Computed values

orthorhombic CuInZrSe3 (space group Cmcm, no. 63), Co atom occupying a Zr lattice site; r2SCAN with HSE06 band edges (remark: further charges may be stable); unpaired-electron count n_unp at a net charge of -2: 3; unpaired-electron count n_unp at a net charge of -3: 2
rhombohedral Ho7PtI12 (31-42) (space group R-3, no. 148), top layer Ho, then Ho5PtI12; r2SCAN+rVV10; surface energy: 0.5 J m-2
Ba2Mg3F10 (space group C2/m), interstitial H; HSE; charge-state transition level (1-/1+) referenced to the VBM: 6.26 eV; charge-state transition level (1-/1+) under the CBM: 3.23 eV
triclinic CrH16C8O2Br2 (011) (space group P-1, no. 2), top layer H, then 2 H, C, HC (out of H2C), HC, a half layer of H, C, H, O, H (out of H2C) and Br, from the bulk band edges; r2SCAN+rVV10; electron affinity (EA): 1.0 eV
orthorhombic Sr5Al2As6 (110) (space group Pbam, no. 55), top layer a half layer of Sr, then Al, from the bulk band edges; HSE; electron affinity (EA): 2.6 eV
monoclinic K3CaHP2O8 (001) (space group C2/m, no. 12), top layer a half layer of KH, then O, from the bulk band edges; HSE; VBM depth below vacuum: 6.3 eV
α-quartz SiO2, Mg atom occupying a Si lattice site next to a Sn atom occupying a Si lattice site; HSE (remark: the host may rearrange around Mg_Si–Sn_Si(0); the host may rearrange around Mg_Si(0)); pairing energy (> 0 is attractive) for neutral defects: 1.44 eV
orthorhombic SrCuScS3 (space group Cmcm, no. 63), H at an interstitial site; r2SCAN with HSE06 band edges; charge-state transition level (1-/1+) referenced to the VBM: 1.52 eV; charge-state transition level (1-/1+) under the CBM: 0.37 eV
delafossite AgRhO2 (space group R-3m, no. 166), C atom occupying an O lattice site, growth conditions giving the lowest defect formation energy; r2SCAN with HSE06 band edges (remark: further charges may be stable); E_form at the VBM (q = 0): 4.09 eV; E_form at the VBM (q = -1): 5.61 eV
4H-SiC, As atom occupying a Si lattice site next to a P atom occupying a C lattice site; HSE (remark: As_Si–P_C(0) can rearrange into a lower defect; shallow levels aren't counted); minimum stable charge: 0 e
rhombohedral Ba2MgB6O12 (01-15) (space group R-3, no. 148), top layer 2 O, then O; r²SCAN; vertical relaxation of surface oxygen (negative towards the centre of the slab): -0.23 Å
Ti4N3 (space group Cmmm), (110) surface, ending in N over 2 Ti; r²SCAN; E_vac − EF: 5.3 eV
rhombohedral MnGeTe3 (space group R-3, no. 148); r2SCAN+rVV10; monolayer total magnetic moment: 4 μB per formula unit; monolayer thickness t (top to bottom atomic plane): 3.59 Å; single-layer strain on separation from the parent crystal: -0.6 %; centre-to-centre layer separation in the crystal: 6.85 Å; d_min (interlayer, atom to atom): 3.96 Å
rhombohedral GaMoF6 (10-14) (space group R-3, no. 148), top layer F, then F and GaMoF2, from the bulk band edges; r2SCAN+U; VBM depth below vacuum: 8.3 eV
Ag3(NO3)2(N3) (space group Cmc21), (100) surface, ending in O over NO, from the bulk band edges; r²SCAN; electron affinity (EA): 4.9 eV
diamond cubic Si, Au at a substitutional site next to Na at an interstitial site; r²SCAN (remark: at or just beyond a band edge in HSE06); charge-state transition level (1+/2+) referenced to the VBM: -0.17 eV
delafossite LaCuO2, Co atom occupying a Cu lattice site, growth conditions giving the lowest defect formation energy; r2SCAN with HSE06 band edges; midgap formation energy: 1.29 eV
orthorhombic MoP2 (space group Cmc2_1, no. 36), neutral vacancy on the Mo sublattice, under molybdenum-rich conditions; r²SCAN; unrelaxed defect formation energy: 4.29 eV; Δμ_tot: 0.0 μB
pseudowollastonite (CaSiO3) (space group C2/c), F on O's site, site 8f at 0.15 0.15 0.19; r2SCAN with HSE06 band edges; charge-state transition level (1-/1+) referenced to the VBM: 4.98 eV; charge-state transition level (1-/1+) under the CBM: 1.55 eV
half-Heusler ZrCoBi (110), top layer ZrCoBi, then ZrCoBi, from the bulk band edges; HSE; electron affinity (EA): 3.0 eV
Pb2O3 (space group P21/c), C on O's site, site 4e at 0.06 0.07 0.36; HSE; charge-state transition level (3+/4+) referenced to the VBM: 0.43 eV; charge-state transition level (3+/4+) under the CBM: 1.56 eV; charge-state transition level (2+/3+) referenced to the VBM: 0.49 eV; charge-state transition level (2+/3+) under the CBM: 1.50 eV
MgGa2SnAs4 (space group I-42m), Cr on Sn's site; r2SCAN+rVV10 with HSE06 band edges (remark: further charges may be stable); zero-phonon line for electron capture in charge state 0: 0.64 eV; E_rel (e⁻ capture at q = 0): 0.17 eV; mean energy of the phonons coupled to electron capture by a center of charge 0: 22 meV; lower bound on the electron–phonon coupling strength (Huang–Rhys S) for electron capture at defect charge 0: 8.0; classical ΔEb for nonradiative electron capture at charge 0: 0.31 eV; emission maximum assuming radiative electron capture by a center of charge 0: 0.47 eV
cubic Sc2O3 (space group Ia-3, no. 206), oxygen–scandium divacancy; HSE; charge-state transition level (2-/1-) referenced to the VBM: 4.65 eV; charge-state transition level (2-/1-) under the CBM: 1.05 eV; charge-state transition level (3-/2-) referenced to the VBM: 5.42 eV; charge-state transition level (3-/2-) under the CBM: 0.28 eV
monoclinic Ga2O3, S atom occupying an O lattice site next to a Ga self-interstitial; r²SCAN (remark: S_O–Ga_i(+7) may not be converged); metastable charge-state transition level (6+/7+) referenced to the VBM: 0.21 eV
rhombohedral PtS2 (0001) (space group R-3m, no. 166), top layer S, then Pt, from the bulk band edges; r2SCAN+rVV10; electron affinity (EA): 4.9 eV
Ga2TeS4 (space group I4/m), F on S's site; r2SCAN+rVV10 with HSE06 band edges (remark: further charges may be stable); charge-state transition level (1-/1+) referenced to the VBM: 1.28 eV; charge-state transition level (1-/1+) under the CBM: 1.31 eV
monoclinic ZrO2 (space group P2_1/c, no. 14), Ca atom occupying a Zr lattice site next to a Ca atom occupying a Zr lattice site; HSE (remark: the host may rearrange around Ca_Zr–Ca_Zr(-2); the host may rearrange around Ca_Zr(0)); pairing energy (> 0 is attractive) for Ca_{Zr} (q = -2) + Ca_{Zr} (q = 0) -> (Ca_{Zr}–Ca_{Zr}) (q = -2): 0.80 eV
monoclinic TeO2 (100) (space group C2, no. 5), top layer O, then Te, from the bulk band edges; HSE; VBM depth below vacuum: 7.1 eV
zircon (ZrSiO4), Al atom occupying a Si lattice site next to a F atom occupying an O lattice site; HSE (remark: the host may rearrange around F_O(-1)); pairing energy (> 0 is attractive) for Fermi level at the host's own trapped electron's level: -0.61 eV
WMoSe4 (space group Cmm2), self-trapped hole; r2SCAN+rVV10 (remark: no self-trapped carrier was found); self-trapping energy EST: 0.00 eV
rhombohedral CdZnSe2 (space group R3m, no. 160), H at an interstitial site; r2SCAN+rVV10 with HSE06 band edges; charge-state transition level (1-/1+) referenced to the VBM: 1.31 eV; charge-state transition level (1-/1+) under the CBM: 0.42 eV
tetragonal La3In4Ge (110) (space group I4/mcm, no. 140), top layer a half layer of In, then La and, on the other side, top layer a half layer of In, then La2In4; r²SCAN; average surface energy of the two slab faces: 0.93 J m-2; average of the principal surface stresses (mean of both faces, tension positive): 0.7 N/m